First-principles data

MnFe₂Si (R3̄m)
functional: GGA-PBE
remark: doubtful
net magnetic moment μ: 0.00 μB/atom
experimental value: MnFe2Si (L2_1, Fm-3m): saturation moment per atom 0.44 μB

Ca₄FeTaO₈ (Cmmm)
functional: PBE+U
net magnetic moment μ: 0.36 μB/atom